[r2SCAN] low-density amorphous InGaZnO4 (5.53 g/cm³), Ga atom (bonded to 4 O; 3.73 Å from the defect) at an O vacancy holding one H (charge +1; as H on metal; the missing O was bonded to 1 Ga and 2 Zn; nearest metals Ga at 1.7 Å, Zn at 2.0 Å, Ga at 3.0 Å, Zn at 3.1 Å and Ga at 3.7 Å) (remark: not checked against measurements; a learned potential made the glass; without the cell's charged background, about 0.2 eV higher per unit of positive charge; with the core hole its sign may differ): initial-state Ga 1s binding-energy shift (relative to its element's mean in the defect-free film) = 0.25 eV, initial-state Ga 1s binding-energy shift (relative to the same atom without the defect) = 0.03 eV